## sodium metaborate (R-3c, #167)
r²SCAN results
strongest IR peak position: 1456 cm⁻¹
I_IR of the strongest band: 1001 km/mol
total IR intensity: 2309 km/mol
frequency of the highest polar LO mode: 1561 cm⁻¹

## Ba2YAg5S6 (C2/m, #12), temp. 300 K
r²SCAN results
median heat-carrier MFP: 5.0 nm
median group velocity of heat-carrying phonons: 1.8 km s⁻¹
κ-weighted median phonon relaxation time: 3.4 ps

## BaAu2SiS4 (I222, #23), temp. 300 K
r2SCAN+rVV10 results
a-axis lattice thermal conductivity of a single 100 nm grain: 2.1 W/m·K
κ_L ∥ b (within one 100 nm grain): 0.56 W/m·K
phonon thermal conductivity in the c direction inside one 100 nm grain: 1.0 W/m·K

## CrSnAsO6 (P4_2nm, #102)
r2SCAN+U results
calculated smallest valence-to-conduction band separation at the same k-point: 2.45 eV
calculated band gap in the presence of spin-orbit coupling: 2.26 eV

## MgHgCd2S4 (I-42m, #121), electrons as charge carriers
r2SCAN + spin-orbit coupling results
max. power factor/τ (T = 300 K): 1.7 ×10¹⁰ W/(m K² s)
max. power factor/τ (T = 600 K): 4.7 ×10¹⁰ W/(m K² s)
max. power factor/τ (T = 900 K): 8.4 ×10¹⁰ W/(m K² s)

## CaMg2AsP (P3m1, #156), temp. 300 K
r²SCAN results
ω at 50% κ_ph accumulation (100 nm grains): 97 cm⁻¹
ω at 90% κ_ph accumulation (100 nm grains): 182 cm⁻¹

## NaBOB (Cmcm, #63)
r²SCAN results
sodium phonon band centre: 143 cm⁻¹
boron phonon band centre: 866 cm⁻¹
carbon phonon band centre: 977 cm⁻¹
oxygen phonon band centre: 553 cm⁻¹

## MnGa2TeSe3 (P1, #1), temp. 600 K
r2SCAN+rVV10 results
ω at 50% κ_ph accumulation (100 nm grains): 40 cm⁻¹
ω at 90% κ_ph accumulation (100 nm grains): 80 cm⁻¹